Calculated properties

* HfTiTe4 in P2/m, no. 10, free-standing 2D crystal, 1L: PET-OMat-S (machine-learned potential) (remark: doubtful: it includes the strain energy of another functional's geometry) formation energy -0.76 eV atom⁻¹
* D03 Cu3Al, substitutional silicon on the copper site (SiCu) (next to 4 Al and 4 Cu), 1 out of 24: MACE-MPA-0 (machine-learned potential) substitutional energy 0.86 eV
* Sr2GeO4 in P21/c, no. 14: DFT (LDA) (remark: doubtful: it includes the strain energy of another functional's geometry) formation energy -2.84 eV atom⁻¹
* pseudowollastonite-type SrSiO3, substitutional germanium on the oxygen site (GeO) (site 4 of 5), 1 out of 18: DFT-PBEsol total magnetic moment per cell 2 μ_B, maximum spin magnetic moment on a single atom 0.517 μ_B